Calculated properties

HSE06 under pressure (with r2SCAN's cells and pressures) gives Zn7In11Sn7P25 (space group P1) a HSE06 minimum direct gap deformation potential dE_g^dir/d ln V of -5.65 eV. HSE06 under pressure (with r2SCAN+rVV10's cells and pressures) gives Cs5S2Cl (space group P2_12_12_1, #19) a HSE06 minimum direct gap deformation potential dE_g^dir/d ln V of -3.49 eV. HSE06 under pressure (with r2SCAN+rVV10's cells and pressures) gives antifluorite rubidium selenide (space group Fm-3m, #225) a HSE06 minimum direct gap deformation potential dE_g^dir/d ln V of -3.37 eV. HSE06 under pressure (with r2SCAN+rVV10's cells and pressures) gives Ruddlesden–Popper PbCs2Br4 a HSE06 minimum direct gap deformation potential dE_g^dir/d ln V of 2.90 eV. HSE06 under pressure (with r2SCAN+rVV10's cells and pressures) gives ZnYCsTe3 (space group Cmcm, #63) a HSE06 minimum direct gap deformation potential dE_g^dir/d ln V of 1.14 eV. HSE06 under pressure (with r2SCAN+rVV10's cells and pressures) gives Cs4CaCdSe4 (space group Pban) a HSE06 minimum direct gap deformation potential dE_g^dir/d ln V of -3.16 eV. HSE06 under pressure (with r2SCAN+rVV10's cells and pressures) predicts that Ba4NI4Br (space group I222, #23) has a HSE06 minimum direct gap deformation potential dE_g^dir/d ln V of 3.57 eV. HSE06 under pressure (with r2SCAN+rVV10's cells and pressures) gives SnMgAsP (space group I2_12_12_1, #24) a HSE06 minimum direct gap deformation potential dE_g^dir/d ln V of -5.35 eV. HSE06 under pressure (with r2SCAN's cells and pressures) predicts that Zn2Te3O8 (space group C2/c) has a HSE06 minimum direct gap deformation potential dE_g^dir/d ln V of 0.02 eV. HSE06 under pressure (with r2SCAN+rVV10's cells and pressures) gives CsYMgTeSe2 (space group Cmcm) a HSE06 minimum direct gap deformation potential dE_g^dir/d ln V of 0.96 eV. HSE06 under pressure (with r2SCAN's cells and pressures) gives LaNa3O3 (space group Pm-3m, #221) a HSE06 minimum direct gap deformation potential dE_g^dir/d ln V of 1.27 eV. HSE06 under pressure (with r2SCAN's cells and pressures) gives PbPdF6 (space group R-3) a HSE06 minimum direct gap deformation potential dE_g^dir/d ln V of 2.03 eV.